| crystal | system | functional | remark | result |
|---|---|---|---|---|
| baddeleyite-type HfO2 | Re substitutional on Hf, net magnetization 0 μB (q = +3), 1 μB (q = +2) | DD-r2SCAN | the host also self-traps holes; such values missed their lab check | vertical transition energy for radiative hole capture, initial charge state +2 0.61 eV; Franck-Condon photoionization energy for hole release from charge +3 2.47 eV |
| beta-Si3N4 | Mn substitutional on Si, net magnetization 3 μB (q = 0), 4 μB (q = -1) | HISS | such values missed their lab check | photon energy of vertical emission on electron capture at charge 0, if radiative 4.09 eV; vertical photoionization energy for electron emission from charge state -1 5.87 eV; vertical transition energy for radiative hole capture, initial charge state -1 0.75 eV; Franck-Condon photoionization energy for hole release from charge 0 2.53 eV |